Crystal, Case, Method, Remark, Result
SiHBr(ads) → SiBr(ads) + H(ads) on Si-terminated tetragonal MoSi2(112), -, harmonic transition-state theory on rev-vdW-DF2, "this method missed its lab check on barriers; the barrier may be too low, as DFT didn't follow the whole path", "log10(k1/s⁻¹), forward step, T = 200 °C 7.1; log10(k1/s⁻¹), forward step, T = 300 °C 8.1; log10(k1/s⁻¹), forward step, T = 400 °C 8.8"
CH3C(CH)N* + O* -> CH3C(C)N* + OH* on Co (0001), -, harmonic transition-state theory on optB88-vdW//rev-vdW-DF2, the same calculation in rev-vdW-DF2 missed its lab check on barriers, "log10 of the forward rate coefficient in s⁻¹ per surface site at 200 °C, for unit coverages of the reactants 0.7; log10 of the forward rate coefficient in s⁻¹ per surface site at 300 °C, for unit coverages of the reactants 2.9; log10 of the forward rate coefficient in s⁻¹ per surface site at 400 °C, for unit coverages of the reactants 4.4; base-10 logarithm of the per-site reverse rate constant in s⁻¹ at 300 °C and unit coverages 6.1"
the reaction RhI3* → RhI2* + I* on Si-terminated MnP-type RhSi(011) (axes b < a < c), -, harmonic transition-state theory on RPBE//rev-vdW-DF2, -, "log10(k1/s⁻¹), forward step, T = 200 °C 9.7; log10(k1/s⁻¹), forward step, T = 300 °C 10.2; log10(k1/s⁻¹), forward step, T = 400 °C 10.5; base-10 logarithm of the per-site reverse rate constant in s⁻¹ at 300 °C and unit coverages 8.5; log10 γ at 300 °C, γ = reaction probability per gas-surface collision 0.0"
CH3CCHCCH* + O* -> CH2CCHCCH* + OH* on Mo (321), -, harmonic transition-state theory on RPBE//rev-vdW-DF2, -, "log10 of the forward rate coefficient in s⁻¹ per surface site at 200 °C, for unit coverages of the reactants -5.1; log10 of the forward rate coefficient in s⁻¹ per surface site at 300 °C, for unit coverages of the reactants -2.1; log10 of the forward rate coefficient in s⁻¹ per surface site at 400 °C, for unit coverages of the reactants 0.1; base-10 logarithm of the per-site reverse rate constant in s⁻¹ at 300 °C and unit coverages 2.4"
reaction Ti(CH3CH(CH3)O)(CH3C(CH3)O)* → Ti(CH3CH(CH3)O)* + CH3C(CH3)O* on Si/Ti-terminated C54-TiSi2(131) (axes a < b < c), -, harmonic transition-state theory on RPBE//rev-vdW-DF2, "the saddle has no imaginary mode on a rigid slab; the barrier may be too low, as DFT didn't follow the whole path", "log10(k1/s⁻¹), forward step, T = 200 °C -5.0; log10(k1/s⁻¹), forward step, T = 300 °C -1.7; log10(k1/s⁻¹), forward step, T = 400 °C 0.7; base-10 logarithm of the per-site reverse rate constant in s⁻¹ at 300 °C and unit coverages 8.0"
SiI2N(C(CH3)(NCH(CH3)2))(CH(CH3)2)* → iPr-amd* + SiI2* on the Co/Si-terminated CoSi(100) surface, "iPr-amd: N,N'-diisopropylacetamidinate", harmonic transition-state theory on optB88-vdW//rev-vdW-DF2, "the same calculation in rev-vdW-DF2 missed its lab check on barriers; the barrier may be too low, as DFT didn't follow the whole path", "log10(k1/s⁻¹), forward step, T = 200 °C 9.8; log10(k1/s⁻¹), forward step, T = 300 °C 10.4; log10(k1/s⁻¹), forward step, T = 400 °C 10.8; base-10 logarithm of the per-site reverse rate constant in s⁻¹ at 300 °C and unit coverages 0.2"
formation of Al(CH3CH(CH2)CH3)3* and Br* from Al(CH3CH(CH2)CH3)3Br* on the Al3Ti(110) slab terminated by Al atoms, -, harmonic transition-state theory on r2SCAN+rVV10//rev-vdW-DF2, the same calculation in rev-vdW-DF2 missed its lab check on barriers, "log10(k1/s⁻¹), forward step, T = 200 °C 7.2; log10(k1/s⁻¹), forward step, T = 300 °C 8.3; log10(k1/s⁻¹), forward step, T = 400 °C 9.1; base-10 logarithm of the per-site reverse rate constant in s⁻¹ at 300 °C and unit coverages 8.3"
reaction RhO(hfac)* → Rh(hfac)* + O* on Rh(111), hfac: hexafluoroacetylacetonate, harmonic transition-state theory on r2SCAN+rVV10//rev-vdW-DF2, the same calculation in rev-vdW-DF2 missed its lab check on barriers; the slab's lower magnetic state isn't used, "log10(k1/s⁻¹), forward step, T = 200 °C 7.5; log10(k1/s⁻¹), forward step, T = 300 °C 8.5; log10(k1/s⁻¹), forward step, T = 400 °C 9.2; base-10 logarithm of the per-site reverse rate constant in s⁻¹ at 300 °C and unit coverages 9.7"
decomposition of surface-bound CH2CCHC to surface-bound CHCCHC and hydrogen adatom on Ir(111), -, harmonic transition-state theory on r2SCAN+rVV10//rev-vdW-DF2, the same calculation in rev-vdW-DF2 missed its lab check on barriers, "log10(k1/s⁻¹), forward step, T = 200 °C 4.4; log10(k1/s⁻¹), forward step, T = 300 °C 5.9; log10(k1/s⁻¹), forward step, T = 400 °C 7.1; base-10 logarithm of the per-site reverse rate constant in s⁻¹ at 300 °C and unit coverages 5.5"
dissociation of adsorbed CNH2 into adsorbed CNH and adsorbed H on the Ru/Si-terminated (110) surface of CsCl-type RuSi, -, harmonic transition-state theory on RPBE//rev-vdW-DF2, -, "log10(k1/s⁻¹), forward step, T = 200 °C 1.3; log10(k1/s⁻¹), forward step, T = 300 °C 3.5; log10(k1/s⁻¹), forward step, T = 400 °C 5.0; base-10 logarithm of the per-site reverse rate constant in s⁻¹ at 300 °C and unit coverages -1.2"
the reaction Mo(N(CH3)2)3(NH3)* → Mo(N(CH3)2)3* + NH3* on Mo/N-terminated β-Mo2N(001), -, harmonic transition-state theory on rev-vdW-DF2, this method missed its lab check on barriers, "log10(k1/s⁻¹), forward step, T = 200 °C 5.3; log10(k1/s⁻¹), forward step, T = 300 °C 6.7; log10(k1/s⁻¹), forward step, T = 400 °C 7.7"
the reaction cyclo[CCH(O)CH2CH2CHCH]* + O* → cyclo[CCH(O)CH2CHCHCH]* + OH* on Ru(10-11), -, harmonic transition-state theory on r2SCAN+rVV10//rev-vdW-DF2, the same calculation in rev-vdW-DF2 missed its lab check on barriers, "log10 of the forward rate coefficient in s⁻¹ per surface site at 200 °C, for unit coverages of the reactants -2.4; log10 of the forward rate coefficient in s⁻¹ per surface site at 300 °C, for unit coverages of the reactants 0.4; log10 of the forward rate coefficient in s⁻¹ per surface site at 400 °C, for unit coverages of the reactants 2.3; base-10 logarithm of the per-site reverse rate constant in s⁻¹ at 300 °C and unit coverages 0.9"